Formula  Case  Theory  Remark  Result
CuCp adsorbed on Al/Cu-terminated η2-CuAl(001) (axes b < c < a)  -  RPBE//rev-vdW-DF2  the same calculation in rev-vdW-DF2 missed its lab check  formation energy referenced to solid Cu and gas-phase CH₄ and H₂ 6.39 eV
an O vacancy near the interface of SiO2 on the polar faces of 4H-SiC (model 3)  0.8 Å into the amorphous SiO2 from interface 1, the Si face, (0001), of 4H-SiC against SiO2, at a site bonded to 2 Si, Fermi level at the VBM of 4H-SiC, against O2 molecules  DFT-HSE06  one site in one model; the carrier is trapped on other atoms nearby; not checked against measurements  defect formation energy in charge state -1 7.92 eV
Hf(cyclo[CCHCHCHCH])(NH) adsorbed on Hf/N-terminated HfN(100)  -  optB88-vdW//rev-vdW-DF2  the same calculation in rev-vdW-DF2 missed its lab check  formation energy relative to Hf(s), CH₄(g), NH₃(g) and H₂(g) 3.00 eV
SiH₂I adsorbed on the (100) face of CoSi terminated by both cobalt and silicon and already bearing 13.7 silicon adatoms per square nanometer  1.17 nm² cell  r2SCAN+rVV10//rev-vdW-DF2  the same calculation in rev-vdW-DF2 missed its lab check on clean surfaces; the slab's lower magnetic state isn't used  formation energy taking SiH₄(g), HI(g) and H₂(g) as reference states -1.67 eV; shift in adsorption energy vs. the clean surface (positive if weaker) 1.35 eV
near-interface hydrogen interstitial in a-Al₂O₃/ML-MoS₂  6.5 Å into the amorphous Al2O3 from interface 1, bonded to 1 O at charge +1, bonded to 2 Al at charge -1, Fermi level at the VBM of monolayer MoS2, against H2 molecules  HISS  one site in one model; its depth differs with its charge; not checked against measurements  defect formation energy in charge state -1 2.84 eV
interstitial O near the a-SiO₂/a-InGaZnO₄ interface (model 2)  1.1 Å into the amorphous SiO2 from interface 2, bonded to 1 In + 1 O at charge +1, bonded to 3 In at charge -2, Fermi level at the VBM of amorphous InGaZnO4, against O2 molecules  DFT-HSE06  one site in one model; the defect moves or rebonds away from this site; not checked against measurements  defect formation energy in charge state 0 1.41 eV
an O vacancy near the interface of orthorhombic Hf0.5Zr0.5O2(100) on amorphous Al2O3  3.3 Å into the orthorhombic Hf0.5Zr0.5O2 from interface 1, at a site bonded to 1 Hf + 2 Zr, Fermi level at the VBM of orthorhombic Hf0.5Zr0.5O2, against O2 molecules  DFT-HSE06  one site in one model; not checked against measurements  defect formation energy in charge state +2 -1.75 eV; defect formation energy in charge state +1 2.08 eV; defect formation energy in charge state 0 6.36 eV; defect formation energy in charge state -1 11.58 eV; defect formation energy in charge state -2 16.72 eV
SiH3SiH2 adsorbed on Si-terminated TaSi2(10-12) precovered with 9.2 Cl per nm²  1.53 nm² cell  rev-vdW-DF2  this method missed its lab check on clean surfaces; the surface itself rearranges; the layer rearranges into a higher form than its reference, and a lower one may exist; the layer has a lower arrangement that the search missed; may include a further rebuilding of the surface; the layer is metastable  formation energy (reference species: SiH₄(g), H₂(g)) 0.61 eV
oxygen vacancy near the a-Y₂O₃/a-SiO₂ interface  1.3 Å into the amorphous Y2O3 from interface 1, at a site bonded to 4 Y, Fermi level at the VBM of amorphous Y2O3, against O2 molecules  DFT-r2SCAN  one site in one model; not converged with the cell's size; a lower structure may be missing; not checked against measurements  defect formation energy in charge state +2 0.41 eV
Ta(CH₃O)(NH₂) adsorbed on the nitrogen-terminated (101̄1) face of epsilon-phase TaN  -  rev-vdW-DF2  this method missed its lab check  formation energy (reference states: Ta(s), CH₄(g), H₂O(g), NH₃(g), H₂(g)) -1.89 eV
SiHCl₂ at the Si-terminated (111) surface of CoSi₂ precovered by 1.3 iPr-amd per nm²  1.49 nm² cell, iPr-amd: N,N'-diisopropylacetamidinate  RPBE//rev-vdW-DF2  the same calculation in rev-vdW-DF2 missed its lab check on clean surfaces  formation energy taking HCl(g), SiH₄(g) and H₂(g) as reference states -1.05 eV
HCOO adsorbed on (111)-oriented iridium after prior adsorption of 1.9 C₅H₅ groups per nm²  1.61 nm² cell  r2SCAN+rVV10//rev-vdW-DF2  the same calculation in rev-vdW-DF2 missed its lab check on clean surfaces; the layer has a lower arrangement that the search missed  formation energy taking H₂O(g), CH₄(g) and H₂(g) as reference states 1.15 eV
O adatom on the Rh(111) surface with an initial PF₃ areal density of 3.0 nm⁻²  1.01 nm² cell  rev-vdW-DF2  this method missed its lab check on clean surfaces  formation energy (reference species: H₂O(g), H₂(g)) 0.27 eV; shift in adsorption energy vs. the clean surface (positive if weaker) 0.05 eV
low-density amorphous InGaZnO₄ (mass density 4.75 g/cm³) containing an O_i defect  at a site where it rests at charge 0 as a peroxide ion, with O bonded to Ga at 1.91 Å, Zn at 2.03 Å, and O bonded to Ga at 1.89 Å, Zn at 2.20 Å, Fermi level at the conduction band minimum, against ½O2  DD-PBE0  a learned potential made the glass; not checked against measurements, and a related check on crystals missed; one site in one model; a lower form exists  formation energy in charge state 0 0.99 eV
H adatom on the Si-terminated (011) facet of PtSi, with lattice parameters b < a < c and 5.1 CH₃ per nm² preadsorbed  1.58 nm² cell  optB88-vdW//rev-vdW-DF2  the same calculation in rev-vdW-DF2 missed its lab check on clean surfaces  formation energy w.r.t. H₂ gas 0.08 eV; shift in adsorption energy vs. the clean surface (positive if weaker) 0.72 eV
AlH(CH₃) adsorbed on aluminum-terminated RuAl(100) after deposition of 14.9 at./nm² of aluminum  1.07 nm² cell  rev-vdW-DF2  this method missed its lab check on clean surfaces; the layer is metastable  E_f relative to Al(s) and CH₄(g) 0.21 eV; shift in adsorption energy vs. the clean surface (positive if weaker) 0.01 eV
Pt(111) with adsorbed cyclo-CCCHCHCHCH  -  optB88-vdW//rev-vdW-DF2  the same calculation in rev-vdW-DF2 missed its lab check  formation energy (reference species: CH₄(g), H₂(g)) 6.16 eV
C2 on Al-terminated Ni₂Al₃(101̄1)  -  RPBE//rev-vdW-DF2  the same calculation in rev-vdW-DF2 missed its lab check  formation energy (reference species: CH₄(g), H₂(g)) 4.04 eV
BH₂ adsorbed on Ru(101̄5) with an B precoverage of 11.8 nm⁻²  1.35 nm² cell  optB88-vdW//rev-vdW-DF2  the same calculation in rev-vdW-DF2 missed its lab check on clean surfaces  formation energy (reference species: BH₃(g), H₂(g)) -2.13 eV; shift in adsorption energy vs. the clean surface (positive if weaker) 0.32 eV
CH₂CHCH₂ adsorbed on silicon-terminated NiSi₂(111) after deposition of 7.8 at./nm² of silicon  1.15 nm² cell  r2SCAN+rVV10//rev-vdW-DF2  the same calculation in rev-vdW-DF2 missed its lab check on clean surfaces; the surface itself rearranges  formation energy (reference species: CH₄(g), H₂(g)) 1.72 eV; shift in adsorption energy vs. the clean surface (positive if weaker) -0.69 eV
Ni(cyclo[CCHCHCHCH])(CH₂CHCH₂) on NiAl(100) (Al termination)  -  optB88-vdW//rev-vdW-DF2  the same calculation in rev-vdW-DF2 missed its lab check; an adsorbate's ring lies on the surface, and has nearly left its metal  formation energy referenced to solid Ni and gas-phase CH₄ and H₂ 6.11 eV
Zr(CH3C(CH2)CH3)I3 adsorbed on Al-terminated D023-ZrAl3(110)  -  r2SCAN+rVV10//rev-vdW-DF2  the same calculation in rev-vdW-DF2 missed its lab check  formation energy relative to Zr(s), CH₄(g), HI(g) and H₂(g) -3.73 eV
fluorine interstitial defect in amorphous In-Ga-Zn oxide of metal composition In:Ga:Zn = 1:1:2  at a site where it rests at charge -1 as a fluoride ion, with F bonded to Zn at 2.18 Å, Zn at 2.19 Å, In at 2.35 Å, Zn at 2.37 Å, Fermi level at the conduction band minimum, against ½F2  DD-PBE0  a learned potential made the glass; not checked against measurements; one site in one model  formation energy in charge state -1 -3.58 eV
O interstitial near the interfaces of a HfO₂/SiO₂/Si(001) gate stack  0.8 Å into the Si from interface 1, the upper (001) face of Si against SiO2, bonded to 2 Si at charge 0, bonded to 2 Si at charge -2, Fermi level at the VBM of Si, against O2 molecules  HISS  one site in one model; not converged with the cell's size; its depth differs with its charge; not checked against measurements  defect formation energy in charge state -1 1.94 eV
interstitial H in amorphous In-Si oxide (In:Si = 14:1)  mean over sites, Fermi level at the conduction band minimum, against ½H2  DFT-r2SCAN  a learned potential made the glass; not checked against measurements  formation energy in charge state +1 -1.36 eV; formation energy E_f of the -1 charge state (-1 state restricted to the hydride) 1.70 eV
adsorbed SiH₃ on Si-terminated NbSi₂(101̄2) carrying 6.5 pre-adsorbed Br per nm²  1.53 nm² cell  rev-vdW-DF2  this method missed its lab check on clean surfaces; the surface itself rearranges  formation energy (reference species: SiH₄(g), H₂(g)) -0.26 eV; shift in adsorption energy vs. the clean surface (positive if weaker) 0.65 eV
interstitial Ga near the interface of amorphous Al2O3 on amorphous InGa3Zn2O8  6.7 Å into the amorphous InGa3Zn2O8 from interface 1, bonded to 5 O at charge +3, Fermi level at the VBM of amorphous InGa3Zn2O8, against α-Ga  HISS  one site in one model; includes a wider rearrangement of the stack; the defect moves or rebonds away from this site; not converged with the cell's size; a hybrid's energy for a metal is a doubtful reference; not checked against measurements  defect formation energy in charge state +3 -10.17 eV
Al(CH₃)₂ adsorbed on the I-precovered (5.2 nm⁻²), Al/Sc-terminated Al₃Sc(111) surface  1.16 nm² cell  optB88-vdW//rev-vdW-DF2  the same calculation in rev-vdW-DF2 missed its lab check on clean surfaces; the layer rearranges into a higher form than its reference, and a lower one may exist  formation energy referenced to solid Al and gas-phase CH₄ and H₂ 0.47 eV; shift in adsorption energy vs. the clean surface (positive if weaker) 0.33 eV
O interstitial near the interface between Al₂O₃ and As-terminated In₀.₅Ga₀.₅As(001)  3.1 Å into the In0.5Ga0.5As from interface 1, the upper As-terminated (001) face of In0.5Ga0.5As against Al2O3, bonded to 1 As + 1 Ga at charge 0, bonded to 1 Al + 1 Ga at charge -2, Fermi level at the VBM of In0.5Ga0.5As, against O2 molecules  HISS  one site in one model; not converged with the cell's size; its depth differs with its charge; not checked against measurements  defect formation energy in charge state -1 -0.65 eV
As vacancy close to the interface between Al₂O₃ and the As-terminated GaAs(001) surface  3.6 Å into the GaAs from interface 1, the upper As-terminated (001) face of GaAs against Al2O3, at a site bonded to 4 Ga, Fermi level at the VBM of GaAs, against grey As  DFT-HSE06  one site in one model; not converged with the cell's size; not checked against measurements  defect formation energy in charge state -1 3.66 eV
SiH2I adsorbed on Si-terminated C54-TiSi2(111) precovered with 5.9 I per nm²  1.36 nm² cell  rev-vdW-DF2  this method missed its lab check on clean surfaces; the layer has a lower arrangement that the search missed  formation energy taking SiH₄(g), HI(g) and H₂(g) as reference states -0.84 eV; shift in adsorption energy vs. the clean surface (positive if weaker) 0.65 eV
C₂H₅/HfSi(210) (Si termination, lattice parameters b < c < a)  -  RPBE//rev-vdW-DF2  the same calculation in rev-vdW-DF2 missed its lab check  formation energy (reference species: CH₄(g), H₂(g)) 1.84 eV